Q: What does PBEsol+DMFT give for InNiSb in F-43m?
A: The largest long-lived d-shell local moment in the paramagnetic state is 0.039 μB, the largest instantaneous d-shell moment m_inst is 0.953 μB and the quasiparticle mass renormalisation is 1.165.

Task: estimate the HSE06 result for SnSiC in No. 164.
Answer: bulk modulus B 108 GPa

Task: estimate the SG4 result for SiPtO4 in I41md.
Answer: atomic volume 9.4 A^3/atom

Q: What does PBEsol give for RuNa2Br6 in No. 148?
A: The net spin moment is 0.22 μ_B/atom.